Computed values

DD-RSH-CAM predicts that interstitial N in zinc-blende InAs (space group F-43m) has a d_min(N–As), q = +1 of 1.77 Å and a d_min(N–As), q = 0 of 1.77 Å.
DD-RSH-CAM gives the N interstitial (Nᵢ) in cubic GaAs a d_min(N–As), q = +1 of 1.75 Å, a d_min(N–As), q = 0 of 1.78 Å and a d_min(N–As), q = -1 of 1.82 Å.
DFT-HSE06 gives the N interstitial (Nᵢ) in GeAsSe (space group Pnna) a d_min(N–As), q = +1 of 1.86 Å, a d_min(N–As), q = 0 of 1.84 Å and a d_min(N–Ge), q = -1 of 1.87 Å.